According to DFT-r2SCAN, In segregated to the coincidence interface between Mo(110) and TiN(001) (most stable site, solute coverage 1 atom per 0.84 nm², 12:10 coincidence cell, 26.2° rotation, TiN strained -1.9% and -4.1%) (remark: an idealized interface, with no sites tried inside the TiN) has a shortest In-Mo distance from the solute of 2.79 Å, a Bader charge of the In solute of 0.04 e and a Voronoi volume of the In solute of 18.9 Å³.